With BEEF-vdW, we obtain for InAgAu (001) [P4/nmm, No. 129] (thickness t = 8.7 Å) (remark: doubtful: it includes the strain energy of another functional's geometry) a surface energy of 0.79 J/m2.
Calculations on CdCaBaPAs [Cmc2_1, No. 36] with SCAN (remark: doubtful: it includes the strain energy of another functional's geometry) yield a formation energy of -1.12 eV/atom.
With PBEsol, we obtain for 2H delafossite AlAuO2 a calculated band gap of 0.72 eV.
With HSE06, we obtain for AuBa2P (110) [Fm-3m, No. 225] (thickness t = 16.5 Å) a calculated smallest direct gap of 1.080 eV.
With r²SCAN, we obtain for HfWMo2Si8 [Cmmm] a density of states within about 0.4 eV of the Fermi level of 0.200 states/eV per atom.
With optPBE-vdW, we obtain for Ga2InRhSc4 (11-20) [R-3m, No. 166] (thickness t = 9.5 Å) a calculated band gap of 0.00 eV.
With r²SCAN, we obtain for AuCr4GeC2 (11-20) [P-6m2, No. 187] (thickness t = 7.2 Å) (remark: doubtful: it includes the strain energy of another functional's geometry) a surface energy of 1.54 J/m2.
With LDA+U, we obtain for MnCaOS [Cmc2_1, No. 36] (remark: not the ground state) a largest spin moment on one atom of 4.541 μB.